Computed values

At the LAK level, Nb substituting for Al in A15 Mo3Al in Pm-3n (1 in 8) (remark: doubtful: it includes the strain energy of another functional's geometry) shows an energy of substitution of 1.70 eV.

At the DFT (PBEsol) level, Pb substituting for Na in NaBGeO4 in I-4 (1 in 8) shows an energy of substitution of 4.65 eV.

According to DFT (r2SCAN), substitutional chromium on the tantalum site in theta-tantalum(III) nitride in No. 187 (1 out of 18) has an energy of substitution of 2.34 eV.

According to hybrid DFT (HSE06), substitutional tellurium on the antimony site in ordered In0.5Ga0.5As0.5Sb0.5 in No. 17 (1 out of 8) (remark: doubtful: it includes the strain energy of another functional's geometry) has an energy of substitution of 0.18 eV.